Computed values

Within r2SCAN, Hf3TiO8 (#121) is found to have a crystallographic density Dx of 9.04 g/cc, an energy relative to competing phases of 35 meV atom⁻¹ and a cohesion energy of 7.52 eV per atom.
TaReSi (P-62m) was studied in r2SCAN, where its crystallographic density Dx equals 14.84 g/cc, its energy relative to competing phases equals 22 meV atom⁻¹, its cohesion energy equals 7.25 eV per atom and its density of states at the Fermi energy equals 0.73 per eV per atom.
AgSbSe (#62) was studied in r2SCAN+rVV10, where its crystallographic density Dx equals 5.91 g/cc, its energy relative to competing phases equals 70 meV atom⁻¹ and its cohesion energy equals 2.98 eV per atom.
Within r2SCAN, Ca5Zr3F22 (#18) is found to have a crystallographic density Dx of 4.06 g/cc, an energy relative to competing phases of -9 meV atom⁻¹ and a cohesion energy of 5.74 eV per atom.
Within r2SCAN, Rb2NbF6 (#164) is found to have a crystallographic density Dx of 4.15 g/cc, an energy relative to competing phases of -4 meV atom⁻¹ and a cohesion energy of 4.73 eV per atom.
Al8SbAs7 (#216) was studied in r2SCAN, where its crystallographic density Dx equals 3.78 g/cc, its energy relative to competing phases equals 20 meV atom⁻¹ and its cohesion energy equals 3.77 eV per atom.
BaPd3Tl2 (#183) was studied in r2SCAN, where its crystallographic density Dx equals 10.49 g/cc, its energy relative to competing phases equals -27 meV atom⁻¹, its cohesion energy equals 3.57 eV per atom and its density of states at the Fermi energy equals 0.29 per eV per atom.
Within PBEsol, YRhO3 (#62) is found to have a crystallographic density Dx of 7.13 g/cc and an energy relative to competing phases of -8 meV atom⁻¹.
MgZn3O4 (Cm) was studied in r2SCAN, where its crystallographic density Dx equals 4.99 g/cc, its energy relative to competing phases equals 25 meV atom⁻¹ and its cohesion energy equals 4.11 eV per atom.
Within r2SCAN+rVV10, BaLaCuTe3 (#62) is found to have a crystallographic density Dx of 6.03 g/cc, an energy relative to competing phases of -2 meV atom⁻¹ and a cohesion energy of 4.54 eV per atom.
Within r2SCAN+rVV10, In2SnBr6 (#14) is found to have a crystallographic density Dx of 4.28 g/cc, an energy relative to competing phases of 75 meV atom⁻¹ and a cohesion energy of 2.78 eV per atom.
Cs3AuGe4 (#59) was studied in r2SCAN+rVV10, where its crystallographic density Dx equals 5.18 g/cc, its energy relative to competing phases equals -48 meV atom⁻¹ and its cohesion energy equals 3.14 eV per atom.
Within r2SCAN, Ti3WC4 (#139) is found to have a crystallographic density Dx of 7.71 g/cc, an energy relative to competing phases of 15 meV atom⁻¹, a cohesion energy of 7.35 eV per atom and a density of states at the Fermi energy of 0.27 per eV per atom.
Ba17Ca9MnO27 (#156) was studied in PBE0, where its crystallographic density Dx equals 5.32 g/cc and its energy relative to competing phases equals 102 meV atom⁻¹.
Ba15PbZr4Ti12O48 (#8) (NM calculation) was studied in HSE06, where its crystallographic density Dx equals 6.18 g/cc.
1T'-TaTe2 (C2/m) was studied in optB86b-vdW, where its crystallographic density Dx equals 9.17 g/cc, its energy relative to competing phases equals -40 meV atom⁻¹ and its density of states at the Fermi energy equals 0.36 per eV per atom. Experimentally, it has a density of 9.4 g/cm³ (monoclinic, 298 K).
Within r2SCAN, Mg2HgZnS4 (#121) is found to have a crystallographic density Dx of 4.08 g/cc, an energy relative to competing phases of 28 meV atom⁻¹ and a cohesion energy of 3.25 eV per atom.
La4AuI5 (#12) was studied in r2SCAN+rVV10, where its crystallographic density Dx equals 6.02 g/cc, its energy relative to competing phases equals 13 meV atom⁻¹, its cohesion energy equals 4.22 eV per atom and its density of states at the Fermi energy equals 0.45 per eV per atom.
Within r2SCAN, FeGe2 (#140) is found to have a crystallographic density Dx of 7.77 g/cc, an energy relative to competing phases of 130 meV atom⁻¹, a cohesion energy of 4.05 eV per atom and a density of states at the Fermi energy of 0.15 per eV per atom. When it is measured, the density is 7.7 g/cm³ (tetragonal).
Within r2SCAN+rVV10, rock-salt ScSb is found to have a crystallographic density Dx of 5.50 g/cc, a cohesion energy of 4.64 eV per atom and a density of states at the Fermi energy of 0.146 per eV per atom. Experimentally, ScSb (Fm-3m) has a cohesive energy of 774 kJ/mol (heats of formation).
NbMo2B4 (#71) was studied in r2SCAN, where its crystallographic density Dx equals 7.92 g/cc, its energy relative to competing phases equals 9 meV atom⁻¹, its cohesion energy equals 6.68 eV per atom and its density of states at the Fermi energy equals 0.34 per eV per atom.
Ti2GaO (#194) was studied in r2SCAN, where its crystallographic density Dx equals 5.92 g/cc, its energy relative to competing phases equals 106 meV atom⁻¹, its cohesion energy equals 5.35 eV per atom and its density of states at the Fermi energy equals 0.61 per eV per atom.
LiCuF4 (#140) was studied in r2SCAN+U, where its crystallographic density Dx equals 3.89 g/cc and its energy relative to competing phases equals 93 meV atom⁻¹.
Within r2SCAN, Sr2Zn2As3 (C2/m) is found to have a crystallographic density Dx of 5.25 g/cc, an energy relative to competing phases of -2 meV atom⁻¹ and a cohesion energy of 3.12 eV per atom.
YbAgS2 (#141) was studied in r2SCAN+rVV10, where its crystallographic density Dx equals 6.95 g/cc, its energy relative to competing phases equals -22 meV atom⁻¹ and its cohesion energy equals 4.29 eV per atom.
Within r2SCAN+rVV10, Th2ReAl3 (P63/mmc) is found to have a crystallographic density Dx of 9.90 g/cc, an energy relative to competing phases of -22 meV atom⁻¹, a cohesion energy of 5.74 eV per atom and a density of states at the Fermi energy of 0.48 per eV per atom.
Sc4BSe3 (#65) was studied in r2SCAN, where its crystallographic density Dx equals 4.63 g/cc, its energy relative to competing phases equals 32 meV atom⁻¹, its cohesion energy equals 5.30 eV per atom and its density of states at the Fermi energy equals 0.28 per eV per atom.
Within r2SCAN, HfCuGe (#139) is found to have a crystallographic density Dx of 11.00 g/cc, an energy relative to competing phases of -55 meV atom⁻¹, a cohesion energy of 5.29 eV per atom and a density of states at the Fermi energy of 0.24 per eV per atom.
Y2Ag3Cd3 (R3m) was studied in r2SCAN+rVV10, where its crystallographic density Dx equals 8.33 g/cc, its energy relative to competing phases equals 1 meV atom⁻¹, its cohesion energy equals 3.08 eV per atom and its density of states at the Fermi energy equals 0.49 per eV per atom.
Within r2SCAN+rVV10, HgCd2Te2Se (#36) is found to have a crystallographic density Dx of 6.46 g/cc, an energy relative to competing phases of 35 meV atom⁻¹ and a cohesion energy of 2.29 eV per atom.
Ba2CaMoO6 (Fm-3m) was studied in r2SCAN, where its crystallographic density Dx equals 5.70 g/cc, its energy relative to competing phases equals -46 meV atom⁻¹ and its cohesion energy equals 5.83 eV per atom.
BeZnSn2As4 (#82) was studied in r2SCAN, where its crystallographic density Dx equals 5.35 g/cc, its energy relative to competing phases equals 5 meV atom⁻¹ and its cohesion energy equals 3.16 eV per atom.